Ta2TiSi2C5 (space group P3m1), Ge atom occupying a C lattice site (Ge_C) (next to 4 Si), sublattice concentration 1/15; TM (remark: doubtful: it includes the strain energy of another functional's geometry); substitution energy E_sub 1.15 eV
L12 TiAl3 (space group Pm-3m), Pb substituting for Al, 1 in 24; LDA (remark: doubtful: it includes the strain energy of another functional's geometry); substitution energy E_sub 1.88 eV
Ruddlesden–Popper Sr3V2O7 (space group I4/mmm), Br atom occupying an O lattice site (Br_O) (site 2 of 3), sublattice concentration 1/28; r2SCAN (remark: doubtful: the cells may be in different spin or electronic states, so their differences needn't come from the stated change); substitution energy E_sub 2.34 eV
magnesium antimonide Mg5Sb (space group Cmmm), Mn atom occupying a Mg lattice site (Mn_Mg) (site 2 of 3), sublattice concentration 1/30; HSE06 (remark: doubtful: it includes the strain energy of another functional's geometry); substitution energy E_sub 0.23 eV
Ti-Ru-Rh-Al compound TiRuRhAl (space group F-43m), Zn atom occupying an Al lattice site (Zn_Al), sublattice concentration 1/8; r2SCAN; substitution energy E_sub 1.55 eV
bismuth tetratitanate (Bi2Ti4O11) (space group P-1), P atom occupying an O lattice site (P_O) (site 5 of 6), sublattice concentration 1/22; LDA (remark: doubtful: it includes the strain energy of another functional's geometry); substitution energy E_sub 7.53 eV
GaBPAs (space group R3m), Si substituting for Ga, under -1.2% of biaxial strain in the (0001) plane (on the ordered crystal's own axes), 1 in 7; LDA (remark: doubtful: it includes the strain energy of another functional's geometry); substitution energy E_sub 0.75 eV
monazite-type anhydrous calcium sulfate (space group P21/c), vanadium atom occupying a S lattice site, sublattice concentration 1/4; r2SCAN; substitution energy E_sub -0.75 eV